First-principles data

compound, system, functional, closest bonding distance of adsorbate Cl to surface Ir [angstrom]
Cl* on clean Ir(111), 0.98/nm² coverage, rev-vdW-DF2, 2.49